DFT results

Crystal  Space group  Theory  Result
SrPd3Ga2  P6/mmm  r2SCAN  magnitude of the Pd quadrupole coupling constant 90.2 MHz; highest-frequency Pd NQR line 25.7 MHz; gallium electric field gradient (Vzz) -7.50 ×10²¹ V/m²; gallium electric field gradient (EFG) asymmetry parameter 0.00; magnitude of the Ga quadrupole coupling constant 31.0 MHz; highest-frequency Ga NQR line 15.5 MHz
triclinic AuSeO4  P-1, triclinic  r2SCAN+rVV10  conduction-band effective mass 2.80 mₑ